Simulation summary

crystal & space group & case & theory & remark & isotropic ⁴⁵Sc hyperfine coupling constant A$_{iso}$ [MHz] & (A$_{∥}$ − a$_{iso}$)/2 for the ⁴⁵Sc nucleus [MHz] \\
\hline
m-HfO$_{2}$ & - & scandium incorporated on the hafnium sublattice paired with titanium incorporated on the hafnium sublattice, charge 0, spin 1/2, about C1 symmetry, nucleus: Sc with 7 O at 2.12 to 2.32 Å, part of the defect, 2.19 Å from the atom with the most spin & PBEsol on HSE06 geometries & transition-metal guests' couplings missed their lab check; a lower, rearranged state exists & -8.33 & 0.25 \\
4H-SiC & P63mc & Sc on Si's site next to interstitial F, 4H polytype, charge -1, spin 1/2, on the quasi-cubic site of Si, about C1 symmetry, nucleus: Sc with 1 F at 2.11 Å and 4 C at 2.11 to 2.26 Å, part of the defect, 2.26 Å from the atom with the most spin & r2SCAN on HSE06 geometries & transition-metal guests' couplings missed their lab check; this charge is never the stable one & 58.1 & 28.1 \\
ZrHfO$_{4}$ & Pc & nitrogen incorporated on the oxygen sublattice paired with scandium incorporated on the hafnium sublattice, polar orthorhombic phase, Hf and Zr in alternate (001) planes, charge +1, spin 1/2, on the O site with 2 Hf and 1 Zr at a mean 2.11 Å, about C1 symmetry, nucleus: Sc with 6 O at 2.00 to 2.27 Å and 1 N at 2.08 Å, part of the defect, 2.08 Å from the atom with the most spin & PBEsol on HSE06 geometries & transition-metal guests' couplings missed their lab check & -7.78 & 3.49 \\